[PET-OMAD-S (machine-learned potential)] Hf4Ti2C3N3 in Pm, +4.5% shear strain between [001] and [010]: strain-induced change in total energy = 13.36 meV per atom, shear stress τ = 8.531 GPa
[PBEsol] Mg4H7F in Amm2, -1% uniaxial strain along [010]: strain-induced change in total energy = 0.400 meV per atom, uniaxial stress (tension positive) = -1.019 GPa
[MACE-MPA-0 (machine-learned potential)] In5AlP6 in P-4m2, +1.2% uniaxial strain along [001]: strain-induced change in total energy = 0.625 meV per atom, uniaxial stress (tension positive) = 0.664 GPa
[PBE] PbGeCTe, ultrathin sheet, +2% biaxial strain in its plane (remark: doubtful): strain-induced change in total energy = 12.59 meV per atom
[PBEsol] MgCd2Hg3Se6 in P3m1, +2% uniaxial strain along [1-100]: strain-induced change in total energy = 1.288 meV per atom, uniaxial stress (tension positive) = 0.819 GPa
[MACE-MPA-0 (machine-learned potential)] Co4HfNbSi4 in Cmmm, +0.8% biaxial strain in the (010) plane: strain-induced change in total energy = 1.489 meV per atom, half-trace of the in-plane stress tensor (compression negative) = 2.244 GPa
[BLYP] ScGaN2 in P3m1, +2% biaxial strain in the (11-20) plane, other dimensions held: strain-induced change in total energy = 9.971 meV per atom, half-trace of the in-plane stress tensor (compression negative) = 5.639 GPa
[r2SCAN] W3Ta3PtAg in Pmmm, -2.25% biaxial strain in the (001) plane (remark: doubtful): strain-induced change in total energy = 20.43 meV per atom
[Tersoff (force field)] Ge2Si in C2/m, +0.5% biaxial strain in the (001) plane: strain-induced change in total energy = 0.575 meV per atom, half-trace of the in-plane stress tensor (compression negative) = 0.842 GPa
[PET-OMat-S (machine-learned potential)] Rb2ScAgBr6 in Fm-3m, +1.5% biaxial strain in the (111) plane: strain-induced change in total energy = 1.451 meV per atom, half-trace of the in-plane stress tensor (compression negative) = 0.455 GPa
[GFN1-xTB (tight binding)] In2PAs in P-4m2, +2.25% biaxial strain in the (001) plane: strain-induced change in total energy = 5.052 meV per atom, half-trace of the in-plane stress tensor (compression negative) = 1.323 GPa
[PBE+D3(BJ)] Sn4S7Se in Cm, -1% uniaxial strain along [001]: strain-induced change in total energy = 0.830 meV per atom, uniaxial stress (tension positive) = -1.123 GPa